r2SCAN meta-GGA run on Ga2PdCaGe (I4mm) finished: density of states within about 0.4 eV of the Fermi level = 0.291 states/eV per atom
r2SCAN meta-GGA run on GaNb4C3 (P63/mmc), Hf substitutional on Nb (3-fold site), 12.5% Hf finished: density of states within about 0.4 eV of the Fermi level = 0.254 states/eV per atom
DFT (PBEsol) run on Pd2Pt5Sc (C2/m), Au substitutional on Pt (next to 8 Pt and 4 Sc), 1 in 20 finished: density of states within about 0.4 eV of the Fermi level = 0.919 states/eV per atom
DFT (PBEsol) run on Pd5TiSi (P4/mmm), neutral antisite Ti on the Si sublattice, 28-atom cell finished: density of states within about 0.4 eV of the Fermi level = 0.371 states/eV per atom
r2SCAN meta-GGA run on RhCaSi (P4/nmm), In substitutional on Si, 1 in 8 finished: density of states within about 0.4 eV of the Fermi level = 0.484 states/eV per atom
DFT (PBEsol) run on CaRu2Zn2B (P4/mmm) finished: density of states within about 0.4 eV of the Fermi level = 0.626 states/eV per atom
DFT (PBEsol) run on CuAu3 (C2/m), Pt substitutional on Au (site 2 of 3), 1 in 24 finished: density of states within about 0.4 eV of the Fermi level = 0.300 states/eV per atom
r2SCAN meta-GGA run on Al5InBa5 (P-6m2), Cd substitutional on Al (4-fold site), 1 in 15 (remark: doubtful: the cells may differ in a second way, such as a distortion that only some of them made, so their differences needn't come from the stated change) finished: density of states within about 0.4 eV of the Fermi level = 0.606 states/eV per atom
DFT (PBEsol) run on Cu2AsSe2S (Cmc21) finished: density of states within about 0.4 eV of the Fermi level = 0.499 states/eV per atom, shear modulus (Hill average) = 12.55 GPa, Young's modulus (Hill average) = 35.06 GPa, Poisson's ratio (Hill average) = 0.397, longitudinal speed of sound in a polycrystal = 3.796 km/s, transverse speed of sound in a polycrystal = 1.570 km/s
r²SCAN+rVV10 run on Co2CaBP (I4mm) finished: density of states within about 0.4 eV of the Fermi level = 0.383 states/eV per atom
r²SCAN+D3(BJ)+SOC run on Hf2Si (I4/mcm), Sc substitutional on Hf, 1 in 16 finished: density of states within about 0.4 eV of the Fermi level = 0.472 states/eV per atom
TM run on AuBa8N2 (P-1) finished: density of states within about 0.4 eV of the Fermi level = 0.976 states/eV per atom
AM05 run on Zn2AgMg5 (Fmmm), Al substitutional on Zn, 1 in 8 finished: density of states within about 0.4 eV of the Fermi level = 0.330 states/eV per atom
r2SCAN meta-GGA run on TaS2 (R-3m), Mg substitutional on Ta, 1 in 8 (remark: doubtful) finished: density of states within about 0.4 eV of the Fermi level = 0.354 states/eV per atom
r2SCAN meta-GGA run on Ta3Mg5N8 (R-3m) finished: density of states within about 0.4 eV of the Fermi level = 0.153 states/eV per atom
r2SCAN meta-GGA run on Cu3Ni4Co5 (Cm) finished: density of states within about 0.4 eV of the Fermi level = 0.834 states/eV per atom, spin polarisation near the Fermi level = -64.59 %, largest spin moment on one atom = 1.997 μB